DFT results

Calculations on Li2(IO3)2(O2) in P1 with DFT (PBEsol) (remark: the magnetic order is undecided) yield a net spin moment of 0.08 Bohr magnetons per atom.
With r2SCAN+rVV10, we obtain for NiGeAs2O6 in R3 a formation energy from the elements of -1.43 eV atom⁻¹.
With DFT (PBE), we obtain for MnAgO₂ in C2/m a calculated density of 6.29 g/cm³, a formation energy ΔEcp relative to the most competing phases of 143 meV atom⁻¹ and an E_coh per atom of 4.28 eV atom⁻¹.
With r2SCAN+rVV10, we obtain for AuTeI3 in C2/m a formation energy from the elements of 0.01 eV atom⁻¹.